Simulation summary

Compound & Symmetry & Case & Method & Result \\
\hline
CdRbSb & P4/nmm & biaxially strained by -1.2% in the (001) plane & DFT-PBEsol & strain energy per atom 1.763 meV per atom; mean in-plane stress (negative in compression) -0.626 GPa \\
Hg$_2$Pt & P4/mmm & -3% axial strain in the [110] direction & PET-MAD-S 1.6 (machine-learned potential) & strain energy per atom 2.457 meV per atom; uniaxial stress (+ tensile, − compressive) -1.167 GPa \\